Calculated properties

compound	space group	theory	result	experiment
RuSi2O6	No. 4	r²SCAN	density 4.02 g cm⁻³; energy relative to competing phases 51 meV per atom; cohesive energy 5.99 eV per atom; N(EF) 0.08 per eV per atom	-
Cu4MoO5	No. 12	r²SCAN	density 5.46 g cm⁻³; energy relative to competing phases 37 meV per atom; cohesive energy 4.65 eV per atom	-
NiPtS2	Pmmm	r²SCAN+rVV10	density 7.80 g cm⁻³; energy relative to competing phases 35 meV per atom; cohesive energy 4.77 eV per atom; N(EF) 0.08 per eV per atom	-
K4Ag6BaF24	No. 79	r²SCAN	density 3.80 g cm⁻³; energy relative to competing phases 42 meV per atom; cohesive energy 3.16 eV per atom	-
MgGeO3	P21/m	r²SCAN	density 4.01 g cm⁻³; energy relative to competing phases 216 meV per atom; cohesive energy 4.96 eV per atom	MgGeO3 (ilmenite, R-3): density = 4.97 g/cm³
BaLa2SnTe2	No. 164	r²SCAN	density 5.72 g cm⁻³; energy relative to competing phases 25 meV per atom; cohesive energy 4.59 eV per atom; N(EF) 0.05 per eV per atom	-
Zn2OS	No. 143	r²SCAN+rVV10	density 4.82 g cm⁻³; energy relative to competing phases 46 meV per atom; cohesive energy 3.60 eV per atom	-
La12Cu5Si3BSe12S16	No. 1	rev-vdW-DF2	density 5.20 g cm⁻³; energy relative to competing phases 22 meV per atom	-
Nb2VO7	P1	r²SCAN+U+rVV10	density 4.40 g cm⁻³; energy relative to competing phases 27 meV per atom	-
CuMgOF2	Pnnm	r²SCAN	density 4.14 g cm⁻³; energy relative to competing phases 153 meV per atom; cohesive energy 4.50 eV per atom; N(EF) 0.19 per eV per atom	-
YScAl2O6	No. 26	r²SCAN	density 4.83 g cm⁻³; energy relative to competing phases 41 meV per atom; cohesive energy 6.82 eV per atom	-
Zn2V2O7	No. 2	r²SCAN	density 4.49 g cm⁻³; energy relative to competing phases 34 meV per atom; cohesive energy 5.14 eV per atom	-